Computed values

Crystal & Space group & System & Functional & Remark & Result \\
\hline
ZrSiO4 & I41/amd & vacancy of O, net spin 0 μB at charge +2 and 1 μB at charge +1 & r2SCAN & one charge is never the lowest (negative U); such values missed their lab check & relaxation energy (charge +2, from the geometry of charge +1) 2.45 eV; relaxation energy (charge +1, from the geometry of charge +2) 1.74 eV \\
beta-Si$_3$N$_4$ & P6$_3$/m & C–C complex (C$_\text{Si}$–C$_\text{Si}$), μ$_{tot}$(q = -1) = 1 μB, μ$_{tot}$(q = -2) = 0 μB, q = -1 in a metastable atomic configuration & HISS & one charge is never the lowest (negative U); such values missed their lab check & relaxation energy (charge -1, from the geometry of charge -2) 0.95 eV; Huang Rhys factor (charge -1, from the geometry of charge -2) 11; effective phonon energy (charge -1, along the -1/-2 configuration coordinate) 77 meV; relaxation energy (charge -2, from the geometry of charge -1) 0.99 eV; Huang Rhys factor (charge -2, from the geometry of charge -1) 11; effective phonon energy (charge -2, along the -1/-2 configuration coordinate) 84 meV \\